DFT results

| formula | symmetry | functional | result |
|---|---|---|---|
| Ca$_4$SiI$_4$ | P$\bar{4}$3m | DFT (LDA) | crystal density 3.231 g/cm³; average distance from each atom to its closest neighbor 3.005 Å; a 7.098 Å; I–neighbour distance averaged over the 4 closest atoms 3.184 Å |
| Rb$_2$HfI$_2$Cl$_4$ | I4/mmm | DFT-PBE | crystal density 3.710 g/cm³; average distance from each atom to its closest neighbor 2.860 Å; a 7.724 Å; lattice parameter c 11.18 Å; mean nearest-neighbour distance of Cl 2.445 Å; mean nearest-neighbour distance of I 2.895 Å |
| PbTa2SiC2Ge2 | P2 | DFT-PBE | crystal density 8.231 g/cm³; average distance from each atom to its closest neighbor 2.166 Å; a 5.227 Å; lattice constant b 5.806 Å; lattice parameter c 5.331 Å; angle β between the conventional lattice vectors a and c 107.1 ° |
| ordered Na$_{0.25}$Li$_{0.75}$Ge$_2$N$_3$ | Cm | DFT-PBEsol | crystal density 4.803 g/cm³; average distance from each atom to its closest neighbor 1.875 Å; a 11.58 Å; lattice constant b 9.661 Å; lattice parameter c 5.598 Å; angle β between the conventional lattice vectors a and c 118.9 ° |
| ordered Hf$_{0.125}$Zr$_{0.125}$Ti$_{0.75}$Si | Cmmm | DFT-PBEsol | crystal density 5.436 g/cm³; average distance from each atom to its closest neighbor 2.623 Å; a 7.307 Å; lattice constant b 8.542 Å; lattice parameter c 7.650 Å; Hf–neighbour distance averaged over the 12 closest atoms 2.795 Å |
| ordered HfTa$_{0.5}$Nb$_{0.5}$V$_4$ | R3m | DFT-PBE | crystal density 9.122 g/cm³; average distance from each atom to its closest neighbor 2.669 Å; a 5.086 Å; lattice parameter c 25.31 Å; Ta–neighbour distance averaged over the 16 closest atoms 2.997 Å; Nb–neighbour distance averaged over the 16 closest atoms 2.998 Å |
| K₂AgInCl₆ | Fm3̄m | DFT-PBEsol | crystal density 3.164 g/cm³; average distance from each atom to its closest neighbor 2.744 Å; a 10.25 Å; K–neighbour distance averaged over the 12 closest atoms 3.626 Å |
| CoPdPtNi | Pm | DFT-PBEsol | crystal density 13.63 g/cm³; average distance from each atom to its closest neighbor 2.588 Å; a 5.324 Å; lattice constant b 2.658 Å; lattice parameter c 7.687 Å; angle β between the conventional lattice vectors a and c 110.2 ° |
| L10 NiPt | P4/mmm | DFT-PBE | crystal density 15.72 g/cm³; average distance from each atom to its closest neighbor 2.643 Å; Ni–neighbour distance averaged over the 12 closest atoms 2.668 Å; Pt–neighbour distance averaged over the 12 closest atoms 2.668 Å |
| HfSnO$_4$ | Pmma | DFT-PBE | crystal density 3.331 g/cm³; average distance from each atom to its closest neighbor 1.938 Å; a 6.312 Å; lattice constant b 6.369 Å; lattice parameter c 8.959 Å; Sn–neighbour distance averaged over the 4 closest atoms 1.941 Å |
| ordered ZnSe$_{0.5}$S$_{0.5}$ | P$\bar{4}$m2 | DFT-PBEsol | crystal density 4.830 g/cm³; average distance from each atom to its closest neighbor 2.360 Å; Se–neighbour distance averaged over the 4 closest atoms 2.424 Å; S–neighbour distance averaged over the 4 closest atoms 2.339 Å |
| La$_2$Ni$_2$Pd$_2$Zn$_3$Ge$_3$ | P$\bar{3}$m1 | DFT-PBEsol | crystal density 8.285 g/cm³; average distance from each atom to its closest neighbor 2.648 Å; a 5.343 Å; lattice parameter c 8.286 Å; Pd–neighbour distance averaged over the 6 closest atoms 2.583 Å; Ni–neighbour distance averaged over the 6 closest atoms 2.583 Å |